Cs₂LiTaS₄ (Fddd) / HSE06 / calculated electronic band gap 3.8 eV
orthorhombic potassium metaaluminate / r2SCAN / net spin moment 0.0 μ_B/atom
Cs₃PdF₅ (Pnma) / r2SCAN / volume 25 Å^3/atom
Li₂PdBe (F4̄3m) / r2SCAN / ΔEf -0.2 eV/atom
Lu3Ni2Ir4B3 (C222) / r2SCAN / volume 14 Å^3/atom
AuBiAs₆P₈ (Pnma), temperature: 300 / Boltzmann equation in r2SCAN / mean relative phonon linewidth at 300 K (r2SCAN) 4.1 %
Pb₂DyTaO₆ (Pnma) / a symmetry test for polarity (on r2SCAN's structure) / intrinsic coercive electric field Ec 0.0 MV/cm
lithium niobate-type magnesium titanium trioxide / r2SCAN / Debye average elastic wave velocity (vm) 5.30 km s⁻¹ / maximum speed of sound in any direction 9.35 km s⁻¹ / acoustic impedance Z (polycrystal) 34.0 MRayl
BaB₂S₄ (P4/nbm), temperature: 300 / r2SCAN / highest principal lattice thermal conductivity (LTC) at 300 K from an r2SCAN phonon BTE calculation 18.54 W/m·K / r2SCAN phonon thermal conductivity κph in the direction of poorest heat conduction at 300 K 3.08 W/m·K / r2SCAN anisotropy ratio (max/min) of the lattice thermal conductivity κL at 300 K 6.0 / isotopically pure average lattice thermal conductivity at 300 K (r2SCAN, BTE) 8.68 W/m·K / mean relative phonon linewidth at 300 K (r2SCAN) 1.6 % / wave-like tunneling fraction of the lattice thermal conductivity at 300 K from the Boltzmann transport equation with r2SCAN 2 %
rubidium hexachloroantimonate(V) (RbSbCl₆) (C2/c) / r2SCAN / net spin moment 0.0 μ_B/atom
TlYTe₂ (R3̄m) / r2SCAN+rVV10 / largest principal effective mass of holes 0.27 m₀ / VB1–VB2 splitting at the VBM 1.02 eV / minimum energy separation to the next conduction band for states near the CBM 0.51 eV / closest approach in energy of the top valence band to the next lower band around the VBM 0.93 eV
AlSiTe₃ (R3̄) / r2SCAN with independent particles and r2SCAN's gap, at long wavelengths / zero-frequency birefringence at the independent-particle level 0.629 / static refractive index in the independent-particle approximation 3.14